{"compound": "baddeleyite (ZrO2)", "system": "pair made of Cl incorporated on the O sublattice and a Zr monovacancy, most stable geometry for each charge state", "method": "DD-r2SCAN", "remark": "not checked against measurements", "minimum principal component of the elastic dipole tensor, charge state -3, Fermi level at the valence band maximum (positive for expansion) [eV]": 5.5, "median eigenvalue of P_ij for q = -3 and E_F = E_v (positive = lattice expansion) [eV]": 9.2, "maximum eigenvalue of the elastic dipole tensor P_ij for q = -3 and E_F = E_VBM (positive = expansive) [eV]": 20.5}
{"compound": "HfSiO4", "space_group": "I41/amd", "system": "Bi on Hf's site, in its lowest form at each charge", "method": "r²SCAN", "remark": "the supercell may bias an open shell's anisotropy; not checked against measurements", "P_min (q = 0), lowest principal value of the elastic dipole tensor P_ij (P > 0 for expansion) [eV]": 12.3, "P_2 (q = 0), elastic dipole tensor eigenvalue with P_1 ≤ P_2 ≤ P_3 (positive for expansion) [eV]": 12.3, "maximum eigenvalue of the elastic dipole tensor P_ij for q = 0 (positive = expansive) [eV]": 14.1}
{"compound": "corundum (Al2O3)", "system": "Pd incorporated on the Al sublattice, most stable geometry for each charge state", "method": "r²SCAN", "remark": "not checked against measurements", "minimum principal component of the elastic dipole tensor, charge state +1, Fermi level at the valence band maximum (positive for expansion) [eV]": 6.6, "median eigenvalue of P_ij for q = +1 and E_F = E_v (positive = lattice expansion) [eV]": 6.6, "maximum eigenvalue of the elastic dipole tensor P_ij for q = +1 and E_F = E_VBM (positive = expansive) [eV]": 13.8}
{"compound": "cubic diamond (C)", "system": "substitutional Au dopant, most stable geometry for each charge state", "method": "r²SCAN", "remark": "the spin is unsure", "minimum principal component of the elastic dipole tensor, charge state -1, Fermi level at the valence band maximum (positive for expansion) [eV]": 40.5, "median eigenvalue of P_ij for q = -1 and E_F = E_v (positive = lattice expansion) [eV]": 40.9, "maximum eigenvalue of the elastic dipole tensor P_ij for q = -1 and E_F = E_VBM (positive = expansive) [eV]": 56.9}
{"compound": "Ru", "system": "substitutional Sc dopant", "method": "r²SCAN", "remark": "the same calculation in PBEsol missed its lab check", "P_min, lowest principal value of the elastic dipole tensor P_ij (P > 0 for expansion) [eV]": 8.8, "P_2, elastic dipole tensor eigenvalue with P_1 ≤ P_2 ≤ P_3 (positive for expansion) [eV]": 8.8, "highest principal component of the elastic dipole tensor, P_max (positive for expansion of the host) [eV]": 13.9}
{"compound": "theta-CuAl2", "space_group": "I4/mcm", "system": "Re on Al's site", "method": "r²SCAN", "remark": "not checked against measurements", "P_min, lowest principal value of the elastic dipole tensor P_ij (P > 0 for expansion) [eV]": -7.0, "P_2, elastic dipole tensor eigenvalue with P_1 ≤ P_2 ≤ P_3 (positive for expansion) [eV]": -2.9, "highest principal component of the elastic dipole tensor, P_max (positive for expansion of the host) [eV]": -0.1}
{"compound": "β-Ga2O3", "space_group": "C2/m", "system": "pair made of Li incorporated on the Ga sublattice and Li incorporated on the Ga sublattice, most stable geometry for each charge state", "method": "HSE06", "remark": "the pair may not be bound; the supercell may bias an open shell's anisotropy; not checked against measurements", "minimum principal component of the elastic dipole tensor, charge state -3, Fermi level at the valence band maximum (positive for expansion) [eV]": 5.5, "median eigenvalue of P_ij for q = -3 and E_F = E_v (positive = lattice expansion) [eV]": 6.5, "maximum eigenvalue of the elastic dipole tensor P_ij for q = -3 and E_F = E_VBM (positive = expansive) [eV]": 7.4}
{"compound": "AlN", "system": "pair made of B incorporated on the Al sublattice and Mg incorporated on the Al sublattice, most stable geometry for each charge state", "method": "HSE06", "remark": "not checked against measurements", "P_min (q = 0), lowest principal value of the elastic dipole tensor P_ij (P > 0 for expansion) [eV]": -2.9, "P_2 (q = 0), elastic dipole tensor eigenvalue with P_1 ≤ P_2 ≤ P_3 (positive for expansion) [eV]": -2.5, "maximum eigenvalue of the elastic dipole tensor P_ij for q = 0 (positive = expansive) [eV]": 7.8}